| Crystal | Space group | Method | E_mix (ref. Mn₃Si and V₃Si, both Fm3̄m) [meV atom⁻¹] |
|---|---|---|---|
| Mn₂SiV | F4̄3m, #216 | MACE-MPA-0 (machine-learned potential) | 24.15 |